When 9R perovskite BaSiO$_{3}$ (+2.4% (11-20) biaxial strain) is calculated with r²SCAN, the lattice parameter c is 20.45 Å, the density is 5.774 g/cc, the mean distance to the closest neighbouring atom is 2.016 Å, the min. Si–1NN distance is 1.802 Å, the longest Si bond length in the first coordination shell is 1.930 Å and the strain perpendicular to the (11-20) plane is -1.151 %. In experiments on unstrained BaSiO3 (monoclinic), the density is 4.4 g/cm³.